Computed values

When Zn₂CdBe₄STe₆ (Cm) is calculated with DFT-PBEsol (remark: doubtful), the hole mass (harmonic mean over directions) is 0.316 m_e.
When KF₅ (I4₁/amd) is calculated with optB88-vdW, the hole mass (harmonic mean over directions) is 0.538 m_e.
When ScAgHfS4 (Imma) is calculated with DFT (LDA), the hole mass (harmonic mean over directions) is 0.341 m_e.
We ran GLLB-SC on CuNCO (Cmcm) (at 8 GPa) and found that its hole mass (harmonic mean over directions) is 1.235 m_e.
We ran DFT-PBEsol on PbMg₂O₃ (Immm) and found that its hole mass (harmonic mean over directions) is 0.441 m_e.
When Li₃LuAs₂ (P3̄m1) is calculated with MGGAC, the hole mass (harmonic mean over directions) is 0.322 m_e.
We ran DFT-PBEsol on Na₂TlPSe₄ (I4̄2m) (remark: doubtful) and found that its hole mass (harmonic mean over directions) is 1.030 m_e.
We ran r²SCAN+SOC on C8H8Br4 (P21/c) (at 0.5 GPa) and found that its hole mass (harmonic mean over directions) is 1.423 m_e.
When CsAsCl₆ (F4̄3m) (using the CsVCl₆ cell parameters) is calculated with MS-B86bl (remark: doubtful), the hole mass (harmonic mean over directions) is 5.591 m_e.
We ran DFT-r2SCAN on ordered Hg₀.₂Zn₀.₄Cd₀.₄S₀.₂Te₀.₈ (P1) and found that its hole mass (harmonic mean over directions) is 0.220 m_e.
We ran DFT-r2SCAN on hexagonal ZnTe (P6₃mc) ((112̄0) biaxial strain, ε_∥ = +3%, ε_⊥ = 0) and found that its hole mass (harmonic mean over directions) is 0.263 m_e, its energy relative to the unstrained cell is 17.20 meV/atom and its mean in-plane stress, positive in tension is 3.118 GPa. Experimentally, unstrained ZnTe (zincblende, F-43m) has a hole mass of 0.65 m_e.
When PbCO3 (Pmmn) (at 8 GPa) is calculated with rev-vdW-DF2 (remark: doubtful), the hole mass (harmonic mean over directions) is 2.462 m_e.
We ran optB88-vdW on LaAuO₂ (Pnnm) ((010) biaxial strain, ε_∥ = +1.5%, ε_⊥ = 0) (remark: doubtful) and found that its hole mass (harmonic mean over directions) is 1.064 m_e.
We ran GLLB-SC on Hf₄SnS₆Se₄ (P3m1) (at 0.5 GPa) and found that its hole mass (harmonic mean over directions) is 0.375 m_e.
We ran DFT-r2SCAN on Sr4Ti3O10 (I4/mmm) (at 12 GPa) and found that its hole mass (harmonic mean over directions) is 1.425 m_e.
When MgCd2Te3 (Cc) is calculated with DFT-r2SCAN, the hole mass (harmonic mean over directions) is 0.302 m_e.